First-principles data

We ran rSCAN on K2Sr8Si3S5 (Fmm2) (remark: doubtful: the average over energy may be far from the value at the Fermi level itself, and can even change the other way) and found that its density of states within about 0.4 eV of the Fermi energy is 0.467 states/eV per atom.